Calculated properties

lithium fluoride | r2SCAN | oxidation potential vs. Li metal: 6.34 V | reductive stability limit versus lithium metal: 0.00 V | Li capacity of the first oxidation step: 1033 mAh/g | Li capacity of the first reduction step: 0 mAh/g